* B2 FeTi, isolated Na solute atom: r²SCAN heat of solution of Na on Fe's site 3.51 eV, heat of solution of Na on Fe's site at saturation 3.51 eV, change of volume by one atom of Na on Fe's site 7.6 Å³, binding energy of Na on Fe's site with a vacancy -0.42 eV